compound  system  method  remark  result
PSG with a cation fraction P/(P + Si) of 1/9 (model Si32P4O74)  reaction P-O + H2O → P-OH + H-O of one molecule with one P-O bond, at one 1.56 Å bond chosen for a low-energy saddle point, where the P under attack has 4 O neighbours and the leaving O has 1 P and 1 Si, its other bond lying at 153° to this one  r2SCAN+rVV10  the glass is a bond-switching model  zero-point correction to the energy of the molecule beside the bond before it reacts (relative to the free gas and the empty glass) 0.11 eV; zero-point correction to the reaction energy (from the free gas and the empty glass) 0.11 eV
amorphous SiBCN with 8% H (modelled as Si28B24N54C8H10)  reaction B-N + NH3 → B-NH2 + H-N of one molecule with one B-N bond, at one 1.48 Å bond picked for a low transition state, with the attacked B bonded to 2 N and 1 C, and the leaving N to 2 B and 1 Si at angles of 102° and 112° to the bond  r2SCAN+rVV10  the glass is a bond-switching model; this glass's gap and easiest reactions may be those of defects  zero-point correction to the energy of the molecule beside the bond before it reacts (relative to the free gas and the empty glass) 0.15 eV
amorphous SiO2  reaction Si-O + HBr → Si-Br + H-O of one molecule with one Si-O bond, at one 1.64 Å bond picked for a low transition state, with the attacked Si bonded to 4 O, and the leaving O to 2 Si at an angle of 128° to the bond  r2SCAN+rVV10  a learned potential made the glass  zero-point correction to the energy of the molecule beside the bond before it reacts (relative to the free gas and the empty glass) 0.04 eV; zero-point correction to the reaction energy (from the free gas and the empty glass) 0.13 eV
glassy HfSiO4  reaction Hf-O + H2O → Hf-OH + H-O of one molecule with one Hf-O bond, attack at the Hf of one HfO6 unit, 2.07 Å bond taken as typical, leaving O shared by 3 Hf at 98° and 138° to this bond  r2SCAN+rVV10  a learned potential made the glass; other bonds change too  zero-point correction to the energy of the molecule beside the bond before it reacts (relative to the free gas and the empty glass) 0.12 eV
organosilicate glass (SiCOH) with one methyl group to each Si (modelled as Si22C22O33H66)  reaction Si-O + HF → Si-F + H-O of one molecule with one Si-O bond, at one 1.63 Å bond picked as typical, with the attacked Si bonded to 3 O and 1 C, and the leaving O to 2 Si at an angle of 133° to the bond  r2SCAN+rVV10  the glass is a bond-switching model  zero-point correction to the energy of the molecule beside the bond before it reacts (relative to the free gas and the empty glass) 0.07 eV; zero-point correction to the transition-state energy (relative to the free gas and the empty glass) 0.02 eV; zero-point correction to the reaction energy (from the free gas and the empty glass) 0.09 eV
SiOCN (amorphous, 11 at% H, model formula Si40O40N18C10H14)  reaction Si-O + H2 → Si-H + H-O of one molecule with one Si-O bond, scission of a representative 1.62 Å bond, with 3 O and 1 N around the attacked silicon and 2 Si subtending 120° at the leaving oxygen  r2SCAN+rVV10  the glass is a bond-switching model  zero-point correction to the energy of the molecule beside the bond before it reacts (relative to the free gas and the empty glass) 0.06 eV
a-SiN:H ([H] = 20 at.%, cell composition Si44N62H26)  reaction Si-N + H2O → Si-OH + H-N of one molecule with one Si-N bond, attack at the Si of one SiN4 unit, 1.8 Å bond taken as typical, leaving N shared by 3 Si at 113° and 140° to this bond  r2SCAN+rVV10  the glass is a bond-switching model; includes a lasting rearrangement of the glass  zero-point correction to the energy of the molecule beside the bond before it reacts (relative to the free gas and the empty glass) 0.12 eV
glassy Ta2O5  reaction Ta-O + H2O → Ta-OH + H-O of one molecule with one Ta-O bond, attack at the Ta of one TaO6 unit, 2.07 Å bond taken as typical, leaving O shared by 3 Ta at 106° and 106° to this bond  r2SCAN+rVV10  a learned potential made the glass; other bonds change too  zero-point correction to the energy of the molecule beside the bond before it reacts (relative to the free gas and the empty glass) 0.11 eV
hydrogenated amorphous silicon carbide (SiC:H) with 42% H (modelled as Si40C44H60)  reaction Si-Si + NH3 → Si-NH2 + H-Si of one molecule with one Si-Si bond, at one 2.21 Å bond picked as typical, with the attacked Si bonded to 1 H, 2 C and 1 Si, and the leaving Si to 3 C and 1 Si at angles of 88°, 100° and 115° to the bond  r2SCAN+rVV10  the glass is a bond-switching model  zero-point correction to the energy of the molecule beside the bond before it reacts (relative to the free gas and the empty glass) 0.07 eV
carbon-doped oxide (SiCOH) with one CH3 for every three Si (amorphous Si30C10O55H30 model)  reaction Si-O + HCl → Si-Cl + H-O of one molecule with one Si-O bond, one 1.63 Å bond chosen for a low-energy final state, first coordination shell 3 O + 1 C around the attacked Si and 2 Si around the leaving O, whose bond angle is 151°  r2SCAN+rVV10  the glass is a bond-switching model  zero-point correction to the energy of the molecule beside the bond before it reacts (relative to the free gas and the empty glass) 0.06 eV; zero-point correction to the reaction energy (from the free gas and the empty glass) 0.13 eV
glassy Y2O3  reaction Y-O + H2O → Y-OH + H-O of one molecule with one Y-O bond, at one 2.27 Å bond picked for a low product and as typical, with the attacked Y bonded to 7 O, and the leaving O to 4 Y at angles of 93°, 123° and 133° to the bond  r2SCAN+rVV10  a learned potential made the glass; other bonds change too  zero-point correction to the energy of the molecule beside the bond before it reacts (relative to the free gas and the empty glass) 0.07 eV
organosilicate glass (SiCOH) with two methyl groups to three Si (modelled as Si27C18O45H54)  reaction Si-O + HCl → Si-Cl + H-O of one molecule with one Si-O bond, at one 1.63 Å bond picked for a low transition state, with the attacked Si bonded to 3 O and 1 C, and the leaving O to 2 Si at an angle of 140° to the bond  r2SCAN+rVV10  the glass is a bond-switching model  zero-point correction to the energy of the molecule beside the bond before it reacts (relative to the free gas and the empty glass) 0.05 eV; zero-point correction to the reaction energy (from the free gas and the empty glass) 0.13 eV
amorphous hydrogenated silicon carbonitride (a-SiCN:H) containing 39 at.% hydrogen (Si36N22C28H54 model)  reaction Si-CH3 + CH3OH → Si-OCH3 + CH4 of one molecule with one Si-CH3 bond, scission of one 1.87 Å bond chosen for its low-lying transition state, with 2 N and 2 C around the attacked silicon and 3 H and 1 Si around the leaving carbon, whose other bonds lie 109°, 110° and 114° from it  r2SCAN+rVV10  the glass is a bond-switching model  zero-point correction to the energy of the molecule beside the bond before it reacts (relative to the free gas and the empty glass) 0.07 eV; zero-point correction to the transition-state energy (relative to the free gas and the empty glass) -0.04 eV; zero-point correction to the reaction energy (from the free gas and the empty glass, with the by-product removed to the gas) -0.01 eV
amorphous SiO2 containing one OH for every six silicon atoms (simulated as Si36O75H6)  reaction Si-O + NH3 → Si-NH2 + H-O of one molecule with one Si-O bond, single 1.64 Å bond picked for low TS energy, attacked Si 4-fold coordinated by O, leaving O 2-fold coordinated by Si, bond angle at that O 120°  r2SCAN+rVV10  the glass is a bond-switching model  zero-point correction to the energy of the molecule beside the bond before it reacts (relative to the free gas and the empty glass) 0.16 eV; zero-point correction to the transition-state energy (relative to the free gas and the empty glass) 0.07 eV; zero-point correction to the reaction energy (from the free gas and the empty glass) 0.09 eV
organosilicate glass (SiCOH) with CH2 as a quarter of its bridges (modelled as Si32C16O48H32)  reaction Si-O + HCl → Si-Cl + H-O of one molecule with one Si-O bond, at one 1.63 Å bond picked for a low transition state, with the attacked Si bonded to 3 O and 1 C, and the leaving O to 2 Si at an angle of 130° to the bond  r2SCAN+rVV10  the glass is a bond-switching model  zero-point correction to the energy of the molecule beside the bond before it reacts (relative to the free gas and the empty glass) 0.05 eV
B- and P-doped silica glass with B:P:Si = 3:2:14 (simulated as Si28B6P4O75)  reaction Si-O + NH3 → Si-NH2 + H-O of one molecule with one Si-O bond, at one Si–O–P site with a 137° angle, chosen for a low-energy product, scissile bond 1.65 Å, 4 O on the attacked Si, 1 P and 1 Si on the leaving O  r2SCAN+rVV10  the glass is a bond-switching model  zero-point correction to the energy of the molecule beside the bond before it reacts (relative to the free gas and the empty glass) 0.17 eV; zero-point correction to the reaction energy (from the free gas and the empty glass) 0.06 eV
glassy InGaZnO4  reaction In-O + H2O → In-OH + H-O of one molecule with one In-O bond, at one 2.27 Å bond picked as typical, with the attacked In bonded to 6 O, and the leaving O to 2 Ga, 1 Zn and 1 In at angles of 95°, 96° and 96° to the bond  r2SCAN+rVV10  a learned potential made the glass; other bonds change too  zero-point correction to the energy of the molecule beside the bond before it reacts (relative to the free gas and the empty glass) 0.09 eV
glassy Si2N2O  reaction Si-O + HCl → Si-Cl + H-O of one molecule with one Si-O bond, scission of a representative 1.6 Å bond, with 3 O and 1 N around the attacked silicon and 2 Si subtending 145° at the leaving oxygen  r2SCAN+rVV10  a learned potential made the glass  zero-point correction to the energy of the molecule beside the bond before it reacts (relative to the free gas and the empty glass) 0.11 eV
amorphous SiO_x (x = 1.5) in a supercell of composition Si44O66  reaction Si-O + HF → Si-F + H-O of one molecule with one Si-O bond, at one 1.65 Å bond picked for a low product, with the attacked Si bonded to 2 O and 2 Si, and the leaving O to 2 Si at an angle of 153° to the bond  r2SCAN+rVV10  the glass is a bond-switching model  zero-point correction to the energy of the molecule beside the bond before it reacts (relative to the free gas and the empty glass) 0.07 eV; zero-point correction to the transition-state energy (relative to the free gas and the empty glass) 0.00 eV; zero-point correction to the reaction energy (from the free gas and the empty glass) 0.10 eV
amorphous SiO_x (x = 1.75) in a supercell of composition Si40O70  reaction Si-Si + HF → Si-F + H-Si of one molecule with one Si-Si bond, scission of a representative 2.38 Å Si–Si bond, attacked end attached to 3 O and 1 Si, leaving end to 3 O and 1 Si at 109°, 110° and 117° relative to the scissile bond  r2SCAN+rVV10  the glass is a bond-switching model  zero-point correction to the energy of the molecule beside the bond before it reacts (relative to the free gas and the empty glass) 0.07 eV; zero-point correction to the reaction energy (from the free gas and the empty glass) 0.09 eV
amorphous Si42C10O64 cell representing H-free SiOC with 9 at.% C  reaction Si-O + H2O → Si-OH + H-O of one molecule with one Si-O bond, site selected as typical, Si–O distance 1.61 Å, first shell of 4 O for the attacked Si and 2 Si for the leaving O, Si–O–Si = 129°  r2SCAN+rVV10  the glass is a bond-switching model  zero-point correction to the energy of the molecule beside the bond before it reacts (relative to the free gas and the empty glass) 0.06 eV
silicon-rich hydrogenated amorphous silicon nitride (SiN:H) with 13% H (modelled as Si52N56H16)  reaction Si-N + NH3 → Si-NH2 + H-N of one molecule with one Si-N bond, at one 1.78 Å bond picked as typical, with the attacked Si bonded to 3 N and 1 Si, and the leaving N to 3 Si at angles of 116° and 122° to the bond  r2SCAN+rVV10  the glass is a bond-switching model  zero-point correction to the energy of the molecule beside the bond before it reacts (relative to the free gas and the empty glass) 0.08 eV
FSG (SiOF) with 7 at.% F (modeled as Si36F8O68)  reaction Si-F + H2O → Si-OH + HF of one molecule with one Si-F bond, for one representative 1.58 Å bond, attacked Si with Si–F 1.58 Å and Si–O 1.60, 1.60 and 1.63 Å, leaving F bonded to 1 Si  r2SCAN+rVV10  the glass is a bond-switching model  zero-point correction to the energy of the molecule beside the bond before it reacts (relative to the free gas and the empty glass) 0.07 eV; zero-point correction to the transition-state energy (relative to the free gas and the empty glass) 0.00 eV; zero-point correction to the reaction energy (from the free gas and the empty glass, with the by-product removed to the gas) -0.02 eV
amorphous AlN  reaction Al-N + H2 → Al-H + H-N of one molecule with one Al-N bond, at one 1.79 Å bond picked for a low product, with the attacked Al bonded to 4 N, and the leaving N to 3 Al at angles of 107° and 136° to the bond  r2SCAN+rVV10  a learned potential made the glass  zero-point correction to the energy of the molecule beside the bond before it reacts (relative to the free gas and the empty glass) 0.20 eV
amorphous MgSiO3  reaction Si-O + HF → Si-F + H-O of one molecule with one Si-O bond, at one 1.62 Å bond picked as typical, with the attacked Si bonded to 4 O, and the leaving O to 1 Si and 2 Mg at angles of 98° and 130° to the bond  r2SCAN+rVV10  a learned potential made the glass; other bonds change too  zero-point correction to the energy of the molecule beside the bond before it reacts (relative to the free gas and the empty glass) 0.05 eV; zero-point correction to the reaction energy (from the free gas and the empty glass) 0.10 eV